Ta(NMe2)5 adsorbed on a free monolayer of WS2, coverage 0.72 × 10¹⁴ cm⁻², molecular state
functional: r2SCAN+rVV10
substrate deformation energy E_def,sub: 0.00 eV
molecular deformation energy on adsorption: 0.04 eV
E_int between the deformed adsorbate and surface: -0.82 eV
Ec^nl contribution to E_ads: -0.68 eV

bare anatase TiO2(001), etch step *Ti + *OH + HCl(g) → *Ti-Cl + H2O(g) (HCl turning OH into H2O; once the site has reacted with 1 HCl), 1.28 nm² cell
functional: ωB97M-V//r2SCAN+rVV10
remark: not checked against measurements; other bonds change too; the surface is metastable, as it has a lower form
reaction energy from the separated reactants to the adsorbed products, before desorption: -2.06 eV

hydroxylated α-Al2O3(0001), with 15.3 bridging OH per nm², reaction O-H* + O-Ta(NtBu)(NEt2)2* → (O)2Ta(NtBu)(NEt2)* + HNEt2 (later ligand exchange; following O-H* + Ta(NtBu)(NEt2)3 → O-Ta(NtBu)(NEt2)2* + HNEt2; the grafted Ta is bonded to one O and two OH of the surface), 1.37 nm² cell
functional: r2SCAN+rVV10
position of the slab's highest filled level on the vacuum scale prior to the reaction step: -4.64 eV
lowest unoccupied energy level of the starting slab with respect to vacuum: -0.91 eV
change in outward electric dipole moment per cell on forming the activated complex from the unreacted surface: -0.01 e Å

adjacent substitutional rhenium (on the molybdenum site) and oxygen (on the tellurium site) in free-standing monolayer 2H-MoTe2
functional: hybrid DFT (HSE06)
remark: such sites, shapes and spins missed their lab check
nearest-neighbor O–Mo distance in charge state -1: 2.04 Å
Bader charge on O (q = -1): -1.10 e

gaseous W(CO)5(thf)⁻, doublet, in loosely held pieces, anion of: pentacarbonyl(tetrahydrofuran)tungsten
functional: ωB97X-D3(BJ)
d_min(W–C): 1.952 Å

gaseous AlHMe2, name: hydridodimethylaluminium (DMAH)
functional: binary-encounter-Bethe (BEB) theory on G0W0 levels//ωB97X-D3(BJ)
remark: not checked against measurements
Maxwellian electron-impact ionization rate coefficient at Te = 2 eV: 2.5e-16 m³/s
Maxwellian electron-impact ionization rate coefficient at Te = 3 eV: 2.2e-15 m³/s
Maxwellian electron-impact ionization rate coefficient at Te = 5 eV: 1.5e-14 m³/s
Maxwellian electron-impact ionization rate coefficient at Te = 10 eV: 7.7e-14 m³/s

gas-phase reaction Nb((CH3)3CN)(N(CH3)2)3 → NbH((CH3)3CN)(N(CH3)2)2 + CH3NCH2
functional: PBE0-D3(BJ)
remark: the same calculation in ωB97M-V missed its lab check on main-group barriers; the saddle lies below the separated products
single-step activation entropy at 298 K and 1 bar: -15 J/(mol K)

Si, bismuth–selenium defect pair (Bi(Si)–Se(Si)), spin magnetic moments of 0 and 1 μB in charge states +1 and 0, respectively
functional: DFT (r2SCAN)
remark: it has rearranged away from the named sites; from an extrapolated curve; such barriers missed their lab check, and real ones can be far lower
electron capture barrier Eb (classical, CCD, initial charge state q = +1): 0.05 eV